{"formula": "rhombohedral Pb5Hf3Ti2O15", "sg": "No. 160", "case": "5 GPa", "xc": "r2SCAN", "cell volume per atom [Å^3/atom]": 13.1}
{"formula": "rhombohedral BaMnS2O8", "sg": "No. 148", "xc": "MS-PBEl", "remark": "doubtful", "directionally averaged hole effective mass (harmonic mean) [m_e]": 3.802}
{"formula": "orthorhombic CoPtNi2Si4", "sg": "No. 38", "case": "ordered, space group Amm2, 60% unlike pairs", "xc": "LAK", "remark": "doubtful: it includes the strain energy of another functional's geometry", "relative energy vs. the I4mm ordering with 100% heteroatomic pairs [meV/atom]": 0.068}
{"formula": "rhombohedral Na5H4F", "sg": "No. 166", "case": "biaxially strained by -1% in the (0001) plane", "xc": "r2SCAN", "me* [m_e]": 0.51}
{"formula": "orthorhombic BaAg2Bi4", "sg": "No. 65", "xc": "optB88-vdW", "remark": "doubtful", "DOS within ~0.2 eV of EF [states/eV per atom]": 0.448}
{"formula": "CsRbPtCl4Br2", "sg": "I-4m2", "xc": "PBEsol", "remark": "without LO-TO splitting", "ω_max(Γ) [1/cm]": 326}
{"formula": "orthorhombic YLuO3", "sg": "No. 62", "xc": "r2SCAN", "cell volume per atom [Å^3/atom]": 13.5}
{"formula": "rhombohedral CsLiTlBi", "sg": "No. 160", "xc": "MACE-MPA-0 (machine-learned potential)", "remark": "without LO-TO splitting", "ω_max(Γ) [1/cm]": 270}